{"compound": "ScAlO₃ (scandium aluminate)", "space_group": "R3c", "system": "(112̄0)-oriented surface, 7.7 Å film", "method": "GGA-PBEsol", "E_vac − E_CBM [eV]": 2.91}
{"compound": "NbWTe₄", "space_group": "P6̄m2", "system": "Liᵢ⁰, 24-atom cell", "method": "rev-vdW-DF2", "maximum host-atom displacement Δr_max [Å]": 0.154}
{"compound": "B2 ScAg", "space_group": "Pm-3m", "method": "GGA-PBEsol", "average DOS within approximately ±0.2 eV of the Fermi level [states/eV per atom]": 0.819, "average Fermi velocity [10⁵ m/s]": 4.506}
{"compound": "Nb2AsP", "space_group": "Imm2", "system": "Si substituting for As, 1 in 9", "method": "GGA-PBE", "lattice constant a [Å]": 3.385, "lattice constant b [Å]": 3.434, "c [Å]": 11.57, "mean distance between the dopant and its 6 nearest neighbours [Å]": 2.605, "relative change in volume per atom [%]": -0.237}